- gas-phase ion-pair formation e⁻ + GaBr3(NCMe) → GaBr3⁻ + MeCN⁺ + e⁻, NCMe: acetonitrile: r2SCAN-D4//ωB97X-D3(BJ) (remark: not checked against measurements) thermochemical threshold Eth(0 K) 10.39 eV
- gaseous YCl(OMe), name: chloro(methoxo)yttrium: ωB97M-V//ωB97X-D3(BJ) (remark: not checked against measurements) adiabatic ionisation potential (AIP) 5.93 eV
- interstitial H near the interface of nitrided SiO2 on 4H-SiC(11-20), 5.3 Å into the 4H-SiC from interface 2, bonded to 1 C + 1 Si at charge +1, bonded to 4 Si at charge -1: DFT-HSE06 (remark: one site in one model; shallow levels aren't counted; its depth differs with its charge) equilibrium charge state for EF = E_VBM of 4H-SiC 1 e, q(EF = EC), 4H-SiC -1 e
- D011 Al3Ni, geometry optimized at the r²SCAN level, axis convention c < a < b: HSE06 + Boltzmann transport with a constant mean free path (remark: not checked against measurements) [ρ(B) − ρ(0)]/ρ(0) (orbital, B ⊥ J, mean of three axes, Bλ = 100 T nm) 2.6 %, [ρ(B) − ρ(0)]/ρ(0) (orbital, B ⊥ J, mean of three axes, Bλ = 1000 T nm) 57 %, longitudinal orbital magnetoresistance Δρ/ρ at Bℓ = 100 T nm, averaged over three axes 1.7 %, longitudinal orbital magnetoresistance Δρ/ρ at Bℓ = 1000 T nm, averaged over three axes 26 %
- Lu2MgGe2 [P4/mbm], r2SCAN structure: HSE06 + Boltzmann transport with a constant relaxation time (remark: the same calculation in r2SCAN missed its lab check on Hall coefficients for a constant mean free path) ordinary low-field Hall coefficient RH for B ∥ a at 295 K (negative for electrons) -2.50 ×10⁻¹⁰ m³/C, weak-field ordinary Hall constant at 295 K for a c-axis field (positive if hole-like) 14.8 ×10⁻¹⁰ m³/C, ordinary Hall coefficient R0 in the weak-field limit at 295 K, averaged over directions (negative for electron-like carriers) 3.29 ×10⁻¹⁰ m³/C
- lone rhenium adatom on suspended monolayer graphene with a single C vacancy whose 3 bordering atoms are all nitrogen substitutionals: RPBE on r2SCAN+rVV10 geometries (remark: the same calculation in r2SCAN+rVV10 missed its lab check) energy at the through-sheet saddle point with respect to an adatom on the defect-free sheet -2.05 eV
- the gas-phase dissociation IrMe3⁺ → IrMe2⁺ + CH3: ωB97M-V//ωB97X-D3(BJ) (remark: not checked against measurements; includes a large, rough spin-orbit shift) D(0 K) 2.99 eV
- HCOOH(ads) → CHOH(ads) + O(ads) on Rh(111) at a CH2CHCH2 precoverage of 3.0 nm⁻², lateral cell area: 1.01 nm²: rev-vdW-DF2 O-C bond length in the transition state (breaking bond) 2.07 Å, ν_imag of the transition state (magnitude, slab frozen) 350 1/cm, net adsorbate charge at the transition state from Bader analysis -0.64 e, ΔZPE‡ (forward) -0.03 eV